Ni5Mo7O26 in P2, monoclinic by r2SCAN+U+rVV10 → calculated density 5.12 g/cc
Li2Mg3SnP4 in I-42m, tetragonal by HSE06 → theoretical bandgap energy 2.00 eV
AcCuSe2 in P21/c by r²SCAN → net magnetic moment μ 0.00 μB/atom
FeTiTaO6 in C2/m, monoclinic by r2SCAN+U → maximum on-site magnetic moment 3.88 μB, magnetic polarization J 0.00 T, energy of the lowest non-ferromagnetic order relative to the ferromagnetic state -118.6 meV per magnetic atom
YZnAsO in P4/nmm, tetragonal by the study of doping limits (r2SCAN+rVV10, against HSE06's band edges) → n-type doping limit below the conduction band minimum 0.88 eV, p-type Fermi-level pinning energy above the valence-band maximum -0.62 eV
Ca3MgS4 in Pm-3m by r2SCAN+rVV10 → calculated density 2.62 g/cc, formation energy with respect to competing phases 56 meV per atom, energy of cohesion 4.83 eV atom⁻¹
Sr3CaHfO6 in R-3c, rhombohedral by r²SCAN → shear modulus μ 57 GPa, modulus of elasticity 145 GPa
Rb8WP4 in Fd-3m by r2SCAN+rVV10 → calculated density 3.39 g/cc, formation energy with respect to competing phases 47 meV per atom, energy of cohesion 2.64 eV atom⁻¹, density of states at the Fermi level 0.26 per eV per atom
Y3Zr4O12F in R3, rhombohedral by HSE06 → net magnetic moment μ 0.00 μB/atom
GaNb3O6 in P6_322, hexagonal by r²SCAN → net magnetic moment μ 0.00 μB/atom
BaCu9Al4 in R-3m, rhombohedral by r²SCAN → shear modulus μ 30 GPa, modulus of elasticity 80 GPa
Zr2VCo2IrGeBi2 in Imm2, orthorhombic by r²SCAN → volume per atom 18.7 Å^3/atom
KPb5LuO12 in C2/m, monoclinic by r2SCAN+rVV10 → shear modulus μ 27 GPa, modulus of elasticity 71 GPa
TlGeCl3 in Pna21 by r2SCAN+rVV10, without spin-orbit coupling, over all directions → CBM effective mass 0.94 m₀
MgTi3C2N2 in P-3m1 by r²SCAN → calculated density 4.59 g/cc, formation energy with respect to competing phases 20 meV per atom, energy of cohesion 6.33 eV atom⁻¹, density of states at the Fermi level 0.07 per eV per atom
Li3Mg2Zn7In3Se2S13 in P1, triclinic by r²SCAN → net magnetic moment μ 0.00 μB/atom
Na2ScInS4 in R-3m by r²SCAN → bulk modulus B0 55 GPa
BiZnO2Cl in P21/m by r2SCAN+rVV10 → calculated density 6.41 g/cc, energy of cohesion 3.74 eV atom⁻¹
Cu3Ga3Al2(NH3)2Se9 in C2, monoclinic by rev-vdW-DF2 → volume per atom 18.3 Å^3/atom
V2TeO7 in P2_12_12_1, orthorhombic, (0 0 1) surface by r²SCAN → IP 7.89 eV
KGaSe2 in I4/mcm by r2SCAN+rVV10 → net magnetic moment μ 0.00 μB/atom
NaTaSe2 in P63/mmc by HSE06 → theoretical bandgap energy 0.94 eV
ordered TbGa0.5Al0.5O3 in P2_1/c, monoclinic by HSE06 → optical permittivity ε_opt 3.89, wavenumber of the lowest optical phonon at the Γ point 96 cm⁻¹, ω_max(Γ) with LO–TO splitting 717 cm⁻¹
KTaTeO6 in P4_1, tetragonal by HSE06 → theoretical min. direct gap 3.96 eV, calculated density 5.46 g/cc, formation energy with respect to competing phases -76 meV per atom
LiCa7Mg15GaO24 in P3m1, trigonal by a learned potential, harmonic, on a structure that the potential relaxed and DFT didn't → MLIP-predicted lowest ω_opt(Γ) (< 0 if imaginary) 89 cm⁻¹, highest zone-centre mode wavenumber from an ML force field neglecting LO/TO splitting 667 cm⁻¹, phonon ω_min over cell-doubling q (ML potential, < 0 if imaginary) 55 cm⁻¹, MLIP minimum phonon frequency ω_min (negative if imaginary, otherwise 0) 0 cm⁻¹, highest phonon frequency from a machine-learned interatomic potential 707 cm⁻¹, ⟨ωph⟩ (ML potential) 364 cm⁻¹
Mg2Zn in Fddd, orthorhombic by r²SCAN → shear modulus μ 17 GPa, modulus of elasticity 46 GPa
La2Au2Al in Immm, orthorhombic by r²SCAN → shear modulus μ 18 GPa, modulus of elasticity 49 GPa
FeCu2Al2 in I4/mmm, tetragonal, (1 1 0) surface by r²SCAN → work function Φ 4.84 eV
Ti3Ru6AlSi2 in C2/m, monoclinic, neutral missing Ti atom (v_{Ti}), μ_Ti at the Ti-rich limit by r²SCAN → energy of formation 4.83 eV
CuAlO2 in I-4m2 by HSE06 → theoretical bandgap energy 3.02 eV
GaSbO4 in P2_12_12, orthorhombic by r2SCAN+rVV10 → calculated density 6.72 g/cc, formation energy with respect to competing phases 15 meV per atom, energy of cohesion 4.73 eV atom⁻¹ [lab value: GaSbO4 (tetragonal, P42/mnm): density = 6.57 g/cm³]
Hf4Pt4InSb3 in P-43m, cubic by r²SCAN → net magnetic moment μ 0.00 μB/atom